At the PBE0-D3(BJ) level, gaseous NbCp(CO)4 shows a distance from the Nb centre to the nearest C ligand atom of 2.069 Å, a longest Nb-C bond length from the central atom to a ligand of 2.446 Å, an IAO partial charge of the central Nb atom of 0.48 e and a q$_{Bader}$ of the central Nb of 1.64 e.